samarium dititanate [#227] was studied in r2SCAN (remark: 4f moments left out), where its magnetization M equals 0.00 Bohr magnetons per atom.
Pd5SnP [P4/mmm] was studied in r2SCAN, where its magnetization M equals 0.00 Bohr magnetons per atom.
BaLaBi [#139] was studied in r²SCAN+rVV10 (remark: the magnetic order is undecided), where its magnetization M equals 0.28 Bohr magnetons per atom.
Within r²SCAN+U, Ca2Co3O8 [#2] (remark: the magnetic order is undecided) is found to have a magnetization M of 0.08 Bohr magnetons per atom.
Within r2SCAN, BaSr2Mn2Si4O14 [#5] (remark: the magnetic order is undecided) is found to have a magnetization M of 0.35 Bohr magnetons per atom.
Within r²SCAN+rVV10, chalcopyrite silver gallium diselenide is found to have a magnetization M of 0.00 Bohr magnetons per atom.
Within r²SCAN+rVV10, Sc4O [#141] is found to have a magnetization M of 0.00 Bohr magnetons per atom.
Within r²SCAN+rVV10, B2S2O9 [#5] is found to have a magnetization M of 0.00 Bohr magnetons per atom.